Crystal & Functional & Remark & DC dielectric constant \\
\hline
a-Se-As-In (15 at.% As and 9 at.% In, balance Se) & r2SCAN meta-GGA & - & 11.872 \\
a-Te-As (23 at.% As, balance Te) & r2SCAN meta-GGA & - & 25.244 \\
amorphous aluminum bismuth germanium tellurium oxide (Al/(Al+Bi+Ge+Te) = 0.31, Bi/(Al+Bi+Ge+Te) = 0.17, Ge/(Al+Bi+Ge+Te) = 0.11) & r2SCAN meta-GGA & a learned potential made the glass & 14.334 \\
a-Te-As-Se (8 at.% As and 8 at.% Se, balance Te) & r2SCAN meta-GGA & - & 30.961 \\
amorphous bismuth lanthanum niobium oxide (La/(Bi+La+Nb) = 0.25, Nb/(Bi+La+Nb) = 0.15) & r2SCAN meta-GGA & a learned potential made the glass & 25.734 \\
a-Te-As (41 at.% As, balance Te) & r2SCAN meta-GGA & - & 22.425 \\
amorphous bismuth aluminum hafnium oxide (Al/(Bi+Al+Hf) = 0.34, Hf/(Bi+Al+Hf) = 0.26) & r2SCAN meta-GGA & a learned potential made the glass & 21.831 \\
a-Se-S-Sb (26 at.% S and 23 at.% Sb, balance Se) & r2SCAN meta-GGA & - & 12.068 \\